formula & space group & case & functional & remark & result \\
\hline
BaLiP & #187 & La replacing Ba, 1 out of 8 & TM & doubtful: the moment doesn't fit the electron count, so bands are partly filled on this k-mesh & net spin moment of the cell 0.778 μB; largest spin moment on one atom 0.100 μB \\
VS2N3Br2 & #2 & neutral S vacancy (site 1 of 2), supercell of 32 atoms & r²SCAN & - & net spin moment of the cell 2 μB \\
AgNa2PO4 & #121 & neutral P vacancy, supercell of 32 atoms & vdW-DF-cx & - & net spin moment of the cell 1 μB; largest spin moment on one atom 0.263 μB \\
Ag3CoC6N6 & #162 & neutral antisite N on the C sublattice, supercell of 32 atoms & LDA & - & net spin moment of the cell 1 μB; largest spin moment on one atom 0.656 μB \\
wolframite-type InVO4 & P2/c & Zr substituting for V, 1 in 4 & PBEsol+U & - & net spin moment of the cell 1 μB; largest spin moment on one atom 0.405 μB \\
tetragonal NbYO4 & - & Te replacing Nb, x_Te = 25% & PBEsol & - & net spin moment of the cell 1 μB \\
rutile SnO2 & - & Zn replacing Sn, 1 out of 8 & MVS & - & net spin moment of the cell 1.942 μB; largest spin moment on one atom 0.242 μB \\
stibnite Sb2S3 & #62 & vanadium replacing Sb (3-fold site), x_V = 12.5% & rVV10 & - & net spin moment of the cell 2 μB; largest spin moment on one atom 1.829 μB \\
K4NaAt5 & R-3m & neutral At vacancy (site 2 of 3), 30-atom cell & MS0 & - & net spin moment of the cell 1.001 μB; largest spin moment on one atom 0.017 μB \\
CrNaSe2 & #164 & neutral interstitial Se, supercell of 36 atoms & r2SCAN+rVV10 & - & net spin moment of the cell 27 μB; largest spin moment on one atom 3.047 μB \\
GaPOS3 & #1 & Cl replacing O, x_Cl = 25% & r2SCAN+D3(BJ) & - & net spin moment of the cell 1 μB; largest spin moment on one atom 0.255 μB \\
SbVO4 & #109 & neutral Sb vacancy, supercell of 24 atoms & r2SCAN+D3(BJ) & - & net spin moment of the cell 3 μB; largest spin moment on one atom 1.242 μB \\